| Formula | Space group | System | Method | Result | experiment |
|---|---|---|---|---|---|
| Rb6HgS4 | #186 | - | r2SCAN+rVV10 | density ρ 3.83 g/cm^3; decomposition energy ΔE_d (compound minus competing phases) -33 meV/atom; energy of cohesion 2.79 eV atom⁻¹ | density = 3.8 g/cm³ (hexagonal) |
| RbNaBeI4 | Pnma | - | r²SCAN | density ρ 3.61 g/cm^3; decomposition energy ΔE_d (compound minus competing phases) 17 meV/atom; energy of cohesion 2.72 eV atom⁻¹ | - |
| Ir3AgZn2Al2 | #123 | spin-unpolarized | r²SCAN | density ρ 12.89 g/cm^3; energy of cohesion 4.91 eV atom⁻¹; total density of states (TDOS) at E_F 0.249 per eV per atom | - |
| BiSBr | #156 | - | r2SCAN+D4 | density ρ 5.88 g/cm^3; decomposition energy ΔE_d (compound minus competing phases) 46 meV/atom | BiSBr (Pnma): density = 6.83 g/cm³ (298 K, X-ray) |
| KCaPt2P2 | #187 | - | GGA-PBE | density ρ 6.53 g/cm^3; decomposition energy ΔE_d (compound minus competing phases) -10 meV/atom; energy of cohesion 4.31 eV atom⁻¹; total density of states (TDOS) at E_F 0.65 per eV per atom | - |
| SrMgSi3 | I4mm | - | GGA-PBEsol | density ρ 3.12 g/cm^3; total density of states (TDOS) at E_F 0.30 per eV per atom | - |
| mitrofanovite Pt3Te4 | - | - | r2SCAN+rVV10 | density ρ 10.97 g/cm^3; decomposition energy ΔE_d (compound minus competing phases) -6 meV/atom; energy of cohesion 4.46 eV atom⁻¹; total density of states (TDOS) at E_F 0.29 per eV per atom | - |
| BaNiPbSn3 | #63 | - | GGA-PBE | density ρ 7.85 g/cm^3; decomposition energy ΔE_d (compound minus competing phases) 46 meV/atom; energy of cohesion 3.54 eV atom⁻¹; total density of states (TDOS) at E_F 0.56 per eV per atom | - |
| BaCu2GeSe4 | #23 | - | r²SCAN | density ρ 5.18 g/cm^3; decomposition energy ΔE_d (compound minus competing phases) 41 meV/atom; energy of cohesion 3.79 eV atom⁻¹ | BaCu2GeSe4 (trigonal, P31): density = 5.451 g/cm³ (from X-ray cell) |
| KMgH3 | Pm-3m | - | r2SCAN+rVV10 | density ρ 1.75 g/cm^3; decomposition energy ΔE_d (compound minus competing phases) -19 meV/atom; energy of cohesion 2.33 eV atom⁻¹ | - |
| YBi2O4Cl | P4/mmm | - | r²SCAN | density ρ 7.52 g/cm^3; energy of cohesion 4.90 eV atom⁻¹ | - |
| LaDyAl4 | #216 | - | r²SCAN | density ρ 5.34 g/cm^3; decomposition energy ΔE_d (compound minus competing phases) 28 meV/atom; total density of states (TDOS) at E_F 0.81 per eV per atom | - |
| GaVO4 | Cmcm | - | r²SCAN | density ρ 4.46 g/cm^3; decomposition energy ΔE_d (compound minus competing phases) -15 meV/atom; energy of cohesion 5.48 eV atom⁻¹ | - |
| Zr3Sn | #194 | - | r²SCAN | density ρ 7.30 g/cm^3; energy of cohesion 5.47 eV atom⁻¹; total density of states (TDOS) at E_F 0.803 per eV per atom | - |
| NaMgBi | Pnma | - | r2SCAN+rVV10 | density ρ 5.15 g/cm^3; energy of cohesion 2.34 eV atom⁻¹ | - |
| NaMoO3 | Pm-3m | - | r²SCAN | density ρ 4.80 g/cm^3; decomposition energy ΔE_d (compound minus competing phases) 12 meV/atom; energy of cohesion 5.23 eV atom⁻¹; total density of states (TDOS) at E_F 0.21 per eV per atom | - |
| RhF3 | #167 | - | r²SCAN | density ρ 5.67 g/cm^3; decomposition energy ΔE_d (compound minus competing phases) -268 meV/atom; energy of cohesion 3.83 eV atom⁻¹ | - |
| Sr3TiBi5 | #193 | - | r2SCAN+rVV10 | density ρ 8.06 g/cm^3; decomposition energy ΔE_d (compound minus competing phases) 65 meV/atom; energy of cohesion 3.32 eV atom⁻¹; total density of states (TDOS) at E_F 0.43 per eV per atom | - |
| LiBaP | #187 | - | r2SCAN+rVV10 | density ρ 3.87 g/cm^3; decomposition energy ΔE_d (compound minus competing phases) 38 meV/atom; energy of cohesion 3.54 eV atom⁻¹ | - |
| PbNbO3 | Pm-3m | - | r²SCAN | density ρ 8.65 g/cm^3; decomposition energy ΔE_d (compound minus competing phases) 177 meV/atom; energy of cohesion 5.72 eV atom⁻¹; total density of states (TDOS) at E_F 0.42 per eV per atom | - |
| SiO2 | #33 | - | r2SCAN+rVV10 | density ρ 2.08 g/cm^3; decomposition energy ΔE_d (compound minus competing phases) 37 meV/atom; energy of cohesion 6.52 eV atom⁻¹ | SiO2 (hexagonal): density = 2650 kg/m³ (298 K); SiO2 (phase not stated): cohesive energy = 6.43 eV per atom (heats of formation) |
| BaIn3 | #221 | - | GGA-PBE | density ρ 6.29 g/cm^3; decomposition energy ΔE_d (compound minus competing phases) 144 meV/atom; energy of cohesion 2.48 eV atom⁻¹; total density of states (TDOS) at E_F 0.65 per eV per atom | - |
| La4P3Se | #221 | - | r2SCAN+rVV10 | density ρ 5.46 g/cm^3; decomposition energy ΔE_d (compound minus competing phases) 13 meV/atom; energy of cohesion 5.76 eV atom⁻¹; total density of states (TDOS) at E_F 0.24 per eV per atom | - |
| RbAgSe | Cmcm | - | r2SCAN+rVV10 | density ρ 4.85 g/cm^3; decomposition energy ΔE_d (compound minus competing phases) 33 meV/atom; energy of cohesion 3.00 eV atom⁻¹ | - |